{"formula": "α-cristobalite SiO2(101) with 4.9 single silanols per nm²", "case": "band of the Si-O stretch of OH bonded to Si (mixed with the bend of OH bonded to Si; motion of the slab's own bonds; the lower in wavenumber of 2 such; one mode per cell) at the reacting site after the step O-SiMe3* + SiH2Cl2 → O-SiH2Cl* + SiMe3Cl (earlier: SiMe3(NMe2) binds at O-H and loses NMe2 as HNMe2), 1.6 nm² cell", "xc": "r2SCAN+rVV10", "remark": "such values missed their lab check in r2SCAN+rVV10; the product may have lower forms", "harmonic wavenumber [cm-1]": 895}